Lu2O3 (R-3c, no. 167), (10-11) surface, 9.2 Å film
functional: MACE-MPA-0 (machine-learned potential)
γ_surf: 1.70 J/m²

GaPtSc (P-6m2, no. 187)
functional: PBEsol
electronic DOS in a window of about ±0.4 eV centered on the Fermi energy: 0.595 states/eV per atom

CrPd14Te (P4/mmm), neutral Te-on-Pd antisite (site 3 of 5), 32-atom cell, from the pure elements
functional: PBEsol
E_f: -1.17 eV

Ga4Ir2Sc (R-3m, no. 166), (0001) surface, 6.9 Å film
functional: r2SCAN
mean nearest-neighbor separation: 2.607 Å
vertical distance between the film's topmost and bottommost nuclei: 5.514 Å
shortest nearest-neighbor distance: 2.515 Å

SbSe2 (P-3m1, no. 164), freestanding sheet, 1 layer
functional: r2SCAN+rVV10
electronic DOS in a window of about ±0.2 eV centered on the Fermi energy: 0.648 states/eV per atom

PdSrSb (P6_3/mmc, no. 194), (11-20) surface, 11.2 Å film
functional: PBEsol
γ_surf: 0.97 J/m²

Al2CuAu6 (Fmmm, no. 69)
functional: HSE06
theoretical band gap E_g: 0.00 eV

TaSnPt2Se8 (Pm), neutral Se vacancy (site 5 of 8), 24-atom cell
functional: r2SCAN+D3(BJ)
electronic DOS in a window of about ±0.4 eV centered on the Fermi energy: 0.261 states/eV per atom

paraguanajuatite (Bi2Se3), Pt_{Bi} defect, 1 in 14
functional: PET-OMat-S (machine-learned potential)
remark: doubtful: it includes the strain energy of another functional's geometry
substitutional energy: 1.13 eV

MnMoAs (F-43m, no. 216), (110) surface, 11.9 Å film
functional: PBEsol
largest atomic spin magnetic moment: 1.352 Bohr magnetons

HfSc2P2 (P4/mbm, no. 127), (101) surface, 12.7 Å film
functional: optB88-vdW
vacuum work function: 3.89 eV

GaIn4ScN6 (Cm, no. 8), neutral V_{In} defect (site 3 of 4), 36-atom cell, from the pure elements
functional: r2SCAN
remark: doubtful: the cell's symmetry or starting geometry may have kept it from a lower structure
E_f: 6.45 eV

Cu2STe (I-42d, no. 122), neutral V_{S} defect, 32-atom cell
functional: PBEsol
electronic DOS in a window of about ±0.4 eV centered on the Fermi energy: 0.617 states/eV per atom

HgPdCs2Cl6 (I4/mmm, no. 139), (100) surface, 14.8 Å film
functional: HSE03
electron affinity: 4.39 eV

Mo2W3Si10 (I4/mmm, no. 139)
functional: optB88-vdW
remark: doubtful: it includes the strain energy of another functional's geometry
ΔH_f: -0.24 eV per atom

SnTaHfSe6 (P3m1, no. 156), vanadium dopant on a tantalum site, 1 in 4
functional: LDA
remark: doubtful: it includes the strain energy of another functional's geometry
substitutional energy: 0.09 eV

Ag2SrTe2 (P-3m1, no. 164), (10-11) surface, 10.6 Å film
functional: LDA
electron affinity: 3.30 eV

GaAuTe2 (I-42d, no. 122)
functional: PET-OMat-S+D3(BJ) (machine-learned potential)
volume per atom: 29.9 Å³ per atom

NbCuAl2 (P4/mmm), neutral Al vacancy, 32-atom cell, from the pure elements
functional: HSE06
remark: doubtful: it includes the strain energy of another functional's geometry
E_f: 2.92 eV

Sc10Ge4N3 (I4/mmm), neutral N vacancy (site 1 of 2), 34-atom cell
functional: HSEsol
electronic DOS in a window of about ±0.4 eV centered on the Fermi energy: 0.576 states/eV per atom

Mg2Zn3S4Se (Cm), neutral S vacancy (site 2 of 4), 30-atom cell, from the pure elements
functional: r2SCAN
E_f: 4.19 eV

BaMnN3 (Cmcm), (100) surface, 6.2 Å film
functional: r2SCAN
remark: doubtful: the cells may differ in a second way, such as a distortion that only some of them made, so their differences needn't come from the stated change
γ_surf: 1.02 J/m²

InCu2Pd (P4/mmm, no. 123), neutral Pd_{In} defect, 32-atom cell
functional: HSEsol
electronic DOS in a window of about ±0.4 eV centered on the Fermi energy: 0.269 states/eV per atom

CrRbSe2 (P-3m1, no. 164), (11-20) surface, 7.6 Å film
functional: LDA
vacuum work function: 3.29 eV